Calculated properties

a (10-10)-oriented Mn3Pt surface (No. 194) was studied in r²SCAN, where its surface energy equals 1.73 J m⁻².
a (011)-oriented Ga3AlN4 surface (No. 6) was studied in LDA, where its surface energy equals 2.11 J m⁻².
Within r²SCAN, a (302)-oriented Pt3Sn2 surface (No. 62) is found to have a surface energy of 1.02 J m⁻².
The (210) facet of NaNbO3 (phase Q) was studied in r²SCAN, where its surface energy equals 0.94 J m⁻².
a (111)-oriented Re3Fe surface (No. 139) was studied in r²SCAN, where its surface energy equals 3.12 J m⁻².
a (112)-oriented CuAu2SbO4 surface (No. 1) was studied in r²SCAN, where its surface energy equals 0.27 J m⁻².
Within r²SCAN, a (101)-oriented tetragonal Ba2MgSi2O7 surface is found to have a surface energy of 0.94 J m⁻².
Within r²SCAN, the (311) surface of Mg2Rh5SiB2 (P4/mbm) is found to have a surface energy of 2.13 J m⁻².
Within r²SCAN, a (10-1)-oriented double perovskite Sr2LaBiO6 surface is found to have a surface energy of 0.98 J m⁻².
a (10-17)-oriented PdAu6 surface (No. 166) was studied in PBEsol, where its surface energy equals 1.16 J m⁻².
a (103)-oriented SrPd2Bi2 surface (No. 11) was studied in r2SCAN+rVV10, where its surface energy equals 0.82 J m⁻².
a (010)-oriented SrCaAl4O8 surface (No. 4) was studied in r²SCAN, where its surface energy equals 1.52 J m⁻².
Within r²SCAN, a (101)-oriented Ag2HgGeTe2S2 surface (No. 5) is found to have a surface energy of 0.27 J m⁻².
Within r²SCAN, a (10-13)-oriented anti-NiAs-type RhB surface is found to have a surface energy of 2.15 J m⁻².
a (01-12)-oriented Ag7In6 surface (No. 166) was studied in r²SCAN, where its surface energy equals 0.62 J m⁻².
a (010)-oriented Ag2CdSnSe3S surface (No. 8) was studied in r2SCAN+rVV10 (remark: perhaps lowered by a distortion), where its surface energy equals 0.53 J m⁻².